DFT results

| Compound | System | Method | Remark | Activation barrier from the separately adsorbed reactants [eV] |
|---|---|---|---|---|
| the reaction CH2CH(CH)O* + O* → CH2CH(C)O* + OH* on Mo(321) | - | optB88-vdW//rev-vdW-DF2 | the same calculation in rev-vdW-DF2 missed its lab check | 1.52 |
| the reaction RhCl(PF3)2* + B* → Rh(PF3)2* + BCl* on Rh(211) | - | optB88-vdW//rev-vdW-DF2 | the same calculation in rev-vdW-DF2 missed its lab check; a bond is so stretched that an adsorbate may be little more than its pieces; the barrier may be far too high, as the path may not begin at the reactant's lowest pose; the path may not begin at the reactant's pose | 1.32 |
| reaction Ru(chd)* + O* → Ru* + cyclo[CH(O)CH2CH2CHCHCH]* on Ru(0001) | chd: 1,3-cyclohexadiene | optB88-vdW//rev-vdW-DF2 | the same calculation in rev-vdW-DF2 missed its lab check | 2.24 |
| surface reaction H2O(ads) + O(ads) → 2 OH(ads) on Ir(111) | - | optB88-vdW//rev-vdW-DF2 | the same calculation in rev-vdW-DF2 missed its lab check; the top lies below the separated reactants or products | 0.28 |
| reaction NiCl* + H* → Ni* + HCl* on Si-terminated NiSi2(111) | - | optB88-vdW//rev-vdW-DF2 | the same calculation in rev-vdW-DF2 missed its lab check; the path may rise further; only an estimate, as no saddle converged | 1.32 |
| reaction Mo(Cp)* + H* → Mo* + CpH* on Si-terminated hexagonal MoSi2(10-11) | - | optB88-vdW//rev-vdW-DF2 | the same calculation in rev-vdW-DF2 missed its lab check; only an estimate, as no saddle converged | 3.01 |
| surface reaction CH3C(ads) + O(ads) → CH2C(ads) + OH(ads) on W(110) | - | r2SCAN+rVV10//rev-vdW-DF2 | the same calculation in rev-vdW-DF2 missed its lab check | 1.79 |